Calculated properties

Compound  Symmetry  Case  Theory  Magnetic moment of Ir at the transition state [μB]  Relaxation volume at the saddle point [Å³]  Shortest Ir-V interatomic distance at the saddle point [Å]  Shortest Ir-Al interatomic distance at the saddle point [Å]
AlV2C  P6_3/mmc, no. 194  Ir diffusion by exchange with a vacancy, on Al's site, paired with a vacancy of Al  r²SCAN  0  -0.3  2.42  2.44